{"formula": "polar orthorhombic (Pca21) HfO2 with Tm on 12.5% of the cation sites and compensating vacancies on 3.12% of the O sites", "case": "stress-free, one quasi-random Hf28Tm4O62 cell", "xc": "r²SCAN+rVV10", "remark": "not checked against measurements; 4f levels left out", "computed band gap (counting any defect levels) [eV]": 4.3}